Calculated properties

According to HSE, In2Ga3As4Sb (I-4m2) has a me* of 0.03 mₑ.
At the GGA-PBEsol level, RbPbH2 (No. 5) shows a me* of 0.35 mₑ.
At the r2SCAN+rVV10 level, MoTeSe (No. 8) (remark: doubtful) shows a me* of 0.64 mₑ.
According to MN15-L, CaCdSn2P4 (No. 82) has a me* of 0.17 mₑ.